DFT results

With PBEsol, we obtain for Co replacing Sc at the Σ11(113)[1-10] symmetric tilt GB of L1_2-Al3Sc (solute coverage of one atom per 1.11 nm²) (remark: not checked against measurements) a segregation energy from a substitutional site in bulk Al3Sc (negative if bound) (most stable site) of -0.96 eV.